{"formula": "RbTaSI4", "sg": "C2", "xc": "r²SCAN+D3(BJ)", "mean distance between the I site and its first-shell neighbors [Å]": 2.780}
{"formula": "CsI2", "sg": "C2/m", "xc": "PBEsol", "mean distance between the I site and its first-shell neighbors [Å]": 3.050}
{"formula": "CsPdI3", "sg": "C2/m", "xc": "HSE06", "mean distance between the I site and its first-shell neighbors [Å]": 2.610}